First-principles data

Task: estimate the optB88-vdW//rev-vdW-DF2 result for Rh(hfac)(CO)2 adsorbed on Rh(111) precovered with 2.5 CH3 per nm² (1.57 nm² cell, hfac: hexafluoroacetylacetonate) (remark: the same calculation in rev-vdW-DF2 missed its lab check on clean surfaces; the search may have missed a lower arrangement of the layer).
Answer: adsorption energy (negative if bound) -3.66 eV and change in adsorption energy from the clean surface (positive if weaker) -0.25 eV